{"formula": "Ge3PSc8Te4", "sg": "R-3m, rhombohedral", "xc": "DFT-r2SCAN", "plasma frequency ω_p [eV]": 2.69, "Fermi velocity v_F (rms) [×10⁵ m/s]": 5.57, "ρλ [×10⁻¹⁶ Ω m²]": 38.2, "minimum plasma energy ħω_p [eV]": 2.41, "Drude plasma energy (maximum over directions) [eV]": 2.82, "electrical resistivity times electron mean free path (ρ·λ) for transport along the best axis [×10⁻¹⁶ Ω m²]": 35.5}
{"formula": "AuGdSnTe3", "sg": "Cmcm, orthorhombic", "xc": "r2SCAN+rVV10", "gadolinium 5d occupation number per atom": 2.0, "gadolinium 4f occupation number per atom": 7.1, "DOS-weighted average of E − E_VBM over occupied Gd 4f states [eV]": -5.72, "gold 5d occupation number per atom": 9.7, "DOS-weighted average of E − E_VBM over occupied Au 5d states [eV]": -4.52, "tin 5s occupation number per atom": 1.9}